Computed values

orthorhombic ordered GdNi<sub>4</sub>Sn<sub>0.5</sub>Ge<sub>0.5</sub> [Immm, orthorhombic] by HSE06 hybrid DFT -> calculated band gap 0.0 eV
Cr2Os [Fd-3m] by LAK -> calculated band gap 0.0 eV
cubic tetracobalt nitride (Co<sub>4</sub>N) [Pm-3m, cubic], +0.75% biaxial strain parallel to (001) by GAM -> calculated band gap 0.0 eV
hexagonal AuAgCs<sub>2</sub>Te<sub>2</sub> [P-6m2, hexagonal] by LDA+SOC -> volume 34 Å³/atom
orthorhombic Ru<sub>2</sub>CeCP [Cmcm, orthorhombic], +2.25% biaxial strain parallel to (001) by r2SCAN meta-GGA (remark: doubtful: the average over energy may be far from the value at the Fermi level itself, and can even change the other way) -> density of states within about 0.2 eV of the Fermi level 1.089 states/eV per atom
SnZn2SeS2 [C2/m] by r2SCAN meta-GGA -> hole mass (harmonic mean over directions) 0.620 m_e
tetragonal CoTi<sub>2</sub> [I4/mmm, tetragonal], -1.2% uniaxial deformation along [110] by DFT (PBEsol) -> mean transverse strain 0.405 %
Ruddlesden-Popper strontium orthotitanate [I4/mmm, tetragonal], strained +1.5% in shear between [110] and [001] by r2SCAN meta-GGA (remark: doubtful) -> mean electron effective mass 0.65 m_e
CsCl-type FeCo, +1.6% uniaxial deformation along [001] by WC -> calculated band gap 0.0 eV; vs experimental value: unstrained FeCo (phase not stated): band gap 0 eV (metallic, no gap)
full-Heusler Co<sub>2</sub>FeGe, -3% biaxial strain parallel to (110) by r2SCAN meta-GGA (remark: doubtful: the average over energy may be far from the value at the Fermi level itself, and can even change the other way) -> density of states within about 0.2 eV of the Fermi level 0.199 states/eV per atom, mean Fermi velocity 7.841 10⁵ m/s, spin polarisation near the Fermi level 45.62 %
MgZrPdCd [F-43m] by vdW-DF-cx -> formation energy -0.4 eV/atom
monoclinic C<sub>14</sub>H<sub>24</sub>Ge<sub>2</sub> [C2/m, monoclinic] by HSE06+D3 -> density 1.394 g/cm³, mean distance to the nearest neighbour 1.135 Å, lattice constant a 14.10 Å, lattice constant b 10.62 Å, lattice constant c 5.619 Å, β of the conventional cell 107.2 °